Computed values

Task: estimate the r²SCAN result for C solutes at the symmetric Σ3 (111)[1-10] tilt boundary in bcc W (solute coverage of 1.44 nm⁻²) (remark: this method missed its lab check).
Answer: most negative segregation energy among the sites, from the most stable site in bulk W (negative = attractive) -3.19 eV